DFT results

SnGeOF₂ in C2/m, no. 12 was studied in r2SCAN+rVV10 and r2SCAN, where its Raman shift of the strongest line equals 227 cm⁻¹, its percentage contribution of the strongest mode to the total integrated Raman intensity equals 42, its Raman efficiency of the strongest peak equals 540 ×10⁻⁹ per cm per sr, its total Raman efficiency S_tot equals 1300 ×10⁻⁹ per cm per sr and its orientationally averaged clamped-ion permittivity equals 3.99.